Calculated properties

formula & space group & system & method & remark & result \\
\hline
ZrHfO$_4$ & Pc, no. 7 & Au atom occupying a Hf lattice site, net spin 1 μB at charge -4 and 0 μB at charge -5, in a metastable form at charge -4 & DFT-r2SCAN & one charge is never the lowest (negative U); it has rearranged away from the named sites; an unsure charge correction; such values missed their lab check & emission width at 0 K (electron capture at charge -4) 0.47 eV \\
gaseous SeH(vinyl) & - & name: hydrido(vinyl)selenium & binary-encounter-Bethe (BEB) theory on G0W0 levels//ωB97X-D3(BJ) & not checked against measurements & electron-impact ionization rate coefficient (Maxwellian electrons, kT = 2 eV) 4.7e-16 m³/s; electron-impact ionization rate coefficient (Maxwellian electrons, kT = 3 eV) 3.1e-15 m³/s; electron-impact ionization rate coefficient (Maxwellian electrons, kT = 5 eV) 1.7e-14 m³/s; electron-impact ionization rate coefficient (Maxwellian electrons, kT = 10 eV) 8e-14 m³/s \\
RuSi & Pm$\bar{3}$m, no. 221 & interstitial Ga (Ga$_{i}$) diffusion & PBEsol on r²SCAN geometries & not checked against measurements; sensitive to the numerical settings & migration barrier (in all three dimensions) 1.15 eV; solution energy at the highest saddle (against bulk Ga) 7.80 eV; migration barrier as a true interstitial, never resting on a host atom's site 1.27 eV \\
the reaction MoCl4* → MoCl3* + Cl* on Si-terminated tetragonal MoSi2(112) precovered with 8.1 Cl per nm² & - & 1.24 nm² cell & r²SCAN+rVV10//rev-vdW-DF2 & the same calculation in rev-vdW-DF2 missed its lab check on clean surfaces' barriers; the layer has a lower arrangement that the search missed; the surface itself rearranges; may include a further rebuilding of the surface; no saddle, and the path may rise further & energy of the proposed path's top relative to the gas-phase reactant 1.66 eV \\
a-SiO$_2$ (4.1 F/nm²) & - & surface O atom (bonded to Si, and to C of the adsorbate; 1.7 Å below the adsorbate-free surface's top heavy atom) beside reacted CF2 (inserted into a surface Si-O bond), coverage 0.69 per nm² & r²SCAN ΔSCF on r²SCAN+rVV10 geometries & its lab check passed, but had no case like this; one small patch, and a learned potential made the glass; the surface is metastable, as it has a lower form; other products may be lower & core-level O 1s binding energy (from the vacuum level of the adsorbate-free surface, calibrated to one measured line) 539.33 eV; core-level O 1s binding-energy shift (relative to the substrate's own line) 0.53 eV; initial-state part of the O 1s shift (relative to the substrate's own line) 0.38 eV; final-state (screening) part of the O 1s shift (relative to the substrate's own line) 0.15 eV \\
H interstitial near the Ge(111) interface with GeO$_2$ & - & 5.8 Å into the amorphous GeO2 from interface 1, bonded to 1 O at charge +1, bonded to 1 O at charge -1 & DFT-HSE06 & one site in one model; shallow levels aren't counted; includes a wider rearrangement of the stack; its depth differs with its charge & stable charge across the gap of Ge 1 e \\
TaN & P$\bar{6}$2m, no. 189 & interstitial Os (Os$_{i}$) diffusion & DFT-r2SCAN & not checked against measurements & migration barrier (along [001]) 2.89 eV; upper bound on the migration barrier (in all three dimensions) 3.65 eV \\
monoclinic HfO2 & P21/c & Mg on Hf's site next to interstitial Cu, charge +2, spin 1/2, about C1 symmetry, nucleus: O with 3 Hf at 2.05 to 2.14 Å, 2.64 Å from the atom with the most spin & PBEsol on HSE06 geometries & - & isotropic ¹⁷O hyperfine coupling a -8.86 MHz; axial ¹⁷O hyperfine coupling b (A∥ = a + 2b) -20.2 MHz; quadrupole coupling eQVzz/h of ¹⁷O -1.98 MHz; net spin on the atom (in its Voronoi cell) 0.129 electrons \\
AlN(0001) with 75% of the surface Al atoms terminated by NH$_2$ and 25% by NH$_3$, after adsorption of 6.0 HCl/nm² & - & removal of one surface atom as NH3(g), 1.00 nm² cell & RPBE//r²SCAN+rVV10 & not checked against measurements; an upper bound; the polar slab has an unscreened field & removal energy (at the easiest site found, with any ligands taken from the surface) 0.24 eV \\
hydroxylated α-Al$_2$O$_3$(0001) (15.3 bridging OH/nm²) & - & band of the O-H stretch of OH bonded to two Al (the higher in wavenumber of 2 such; 2 modes per cell) at the reacting site before the step O-H* + Ru(EtCp)2 → O-Ru(EtCp)* + EtCpH, 1.4 nm² cell & rev-vdW-DF2 & such values missed their lab check in r2SCAN+rVV10 & harmonic wavenumber (intensity-weighted mean) 3732 cm-1 \\
Mo((CH3)3CN)2(N(CH3)2)2 adsorbed on Mo(110) precovered with 9.1 CO per nm² & - & 1.75 nm² cell & optB88-vdW//rev-vdW-DF2 & the same calculation in rev-vdW-DF2 missed its lab check on clean surfaces & adsorption energy (negative if bound) -1.43 eV \\
ZnEt2 adsorbed on GaN(0001), with three F for every four top Ga atoms & - & coverage 0.95 per nm², intact & rev-vdW-DF2//r²SCAN+rVV10 & not checked against measurements; the slab has an unscreened polarization field; at best metastable, as a reacted form is lower in r2SCAN+rVV10; a bond of the surface opens & adsorption energy (negative if bound) -1.74 eV \\
3C-SiC & - & B atom occupying a Si lattice site adjacent to a B atom occupying a Si lattice site, 3C polytype, charge 0, Cs symmetry, local vibrational mode: the 2nd highest of 4, mostly of atoms other than the defect's B and B, in a phonon gap & DFT-r2SCAN & - & share of the mode's kinetic energy (on a C 1.71 Å from the defect's B, the higher in share of 2 such) 0.30; share of the mode's kinetic energy (on a C 1.71 Å from the defect's B, the lower in share of 2 such) 0.18; share of the mode's kinetic energy (on a C 1.97 Å from the defect's B) 0.12; share of the mode's kinetic energy (on a C 1.60 Å from the defect's B) 0.03; share of the mode's kinetic energy (on the defect's B with the shorter distance to its nearest C) 0.03 \\
F on N's site with added H near the interface of SiO2 on the polar faces of GaN & - & 3.2 Å into the GaN from interface 1, the Ga face, (0001), of GaN against SiO2 & DFT-HSE06 & one site in one model; a metastable level; an unsure charge correction; its depth differs with its charge; this method missed its lab check & transition level above valence band of GaN (+3/+2) 2.93 eV \\
CdTe & - & P atom occupying a Te lattice site adjacent to an As atom occupying a Te lattice site, charge +1, Cs symmetry & DFT-r2SCAN & - & bond length P-As (at the defect, 64-site cell, one k-point) 2.305 Å; net spin moment 1 μB \\
vapor-phase ligand metathesis of SnCl$_2$ with GeH$_4$ giving SnHCl and GeH$_3$Cl & - & - & transition-state theory with Eckart tunneling on ωB97M-V//ωB97X-D3(BJ) & not checked against measurements & log10 of the reaction probability per collision (100 °C, high-pressure limit) -17.4; log10 of the reaction probability per collision (200 °C, high-pressure limit) -14.6; log10 of the reaction probability per collision (300 °C, high-pressure limit) -12.7; log10 of the reaction probability per collision (400 °C, high-pressure limit) -11.3 \\
cubic Y$_2$O$_3$ & Ia$\bar{3}$, no. 206 & O interstitial adjacent to H in an interstitial position, charge +1, C1 symmetry, local vibrational mode: the 3rd highest of 4, mainly a stretch of O-O & DFT-r2SCAN & the structure may be metastable in r2SCAN & share of the mode's kinetic energy (on an O 1.48 Å from the defect's O) 0.56; share of the mode's kinetic energy (on the defect's O) 0.42; angle of the motion from a ⟨110⟩ direction (for the defect's O) 7 degrees \\
clean (110) surface of RuAl & - & surface Ru atom (bonded to 6 Al and 4 Ru, and to 3 C of the adsorbate; 0.4 Å above the adsorbate-free surface's top heavy atom) beside intact adsorbed (2,4-dimethylpentadienyl)(ethylcyclopentadienyl)ruthenium, coverage 1.00 per nm² & r²SCAN+rVV10 & partly dissociated, with a bond stretched by over 18% & shortest bond length Ru-Al 2.56 Å; longest bond length Ru-Al 2.89 Å; shortest bond length Ru-Ru 2.91 Å; longest bond length Ru-Ru 3.24 Å; shortest bond length Ru-C (to the adsorbate) 2.14 Å; longest bond length Ru-C (to the adsorbate) 2.30 Å \\
perovskite BaTiO$_3$ with 3 Ba replaced by La and 3 Ti by Al in a supercell of 8 formula units & - & one quasi-random cell, stress-free, space group Cm & DD-PBE0 on r²SCAN+rVV10 geometries & not checked against measurements & calculated band gap 3.3 eV \\
Ge & - & substitutional Cr impurity, at the measured lattice, charge 0, spin 1, about Td symmetry, nucleus: Cr with 4 Ge at 2.47 to 2.48 Å, part of the defect and with the most spin & DFT-HSE06 & transition-metal guests' couplings missed their lab check; may be spin-contaminated; the orbital term is left out, and may be large & isotropic ⁵³Cr hyperfine coupling a 12.6 MHz; axial ⁵³Cr hyperfine coupling b (A∥ = a + 2b) 0.00 MHz \\
O2 adsorbed on bare ZrN(100) & - & coverage 0.73 per nm², intact & r²SCAN+rVV10 & this method missed its lab check; the program warned about an electronic state & adsorption energy (negative if bound) -4.10 eV \\
amorphous In-Ga-Zn oxide (In:Ga:Zn = 5:1:3) & - & O atom (bonded to 2 In and 2 Zn; 3.36 Å from the defect) at an O vacancy (charge 0; the missing O was bonded to 3 In and 1 Zn; nearest metals Zn at 1.7 Å, In at 2.0 Å, In at 2.2 Å, In at 2.8 Å and Zn at 3.0 Å) & LAK on r²SCAN geometries & such values missed their lab check; a learned potential made the glass; it may ionize in a larger cell; the sign means little, as η is near 1 & quadrupole coupling C_Q of ¹⁷O 1.70 MHz \\
gas-phase protolysis Co(Me-amd)2 + HCOOH → Co(Me-amd)(HCOO) + HMe-amd & - & HMe-amd: N,N'-dimethylacetamidine, Me-amd: N,N'-dimethylacetamidinate & PW6B95-D3(BJ)//ωB97X-D3(BJ) & the same calculation in ωB97M-V missed its lab check on transition metals' reaction enthalpies & reaction enthalpy at 298 K -27.9 kJ/mol \\
α-WB & I4$_1$/amd, no. 141 & (100) top surface, current in that plane and perpendicular to [010], single crystal with fully diffuse surfaces & r²SCAN + a Boltzmann size-effect model & not checked against measurements; its bulk resistivity comes from a calculation that missed its lab check & square-wire resistivity at 295 K (5 nm wide) 48.7 μΩ cm; square-wire resistivity at 295 K (10 nm wide) 33.2 μΩ cm; square-wire resistivity at 295 K (20 nm wide) 25.6 μΩ cm \\